Simulation summary

Formula & Symmetry & System & Functional & Result & expt. \\
\hline
InAlAsBi & R3m & Se replacing Bi, Se doping level: 14.3% & PBEsol & lattice constant a 4.362 Å; cell length c 21.52 Å; ⟨d⟩ from the doped site to its 4 NNs 2.650 Å; lattice volume change on a per-atom basis -1.100 % & - \\
SnCdAs$_2$ & R-3m & - & r2SCAN & lattice constant a 3.992 Å; cell length c 19.86 Å; D$_{calc}$ 6.926 g/cm3; mean nearest-neighbor separation 2.827 Å; shortest interatomic distance d$_{min}$ 2.816 Å & SnCdAs2 (chalcopyrite, I-42d): density = 5.72 g/cm³ \\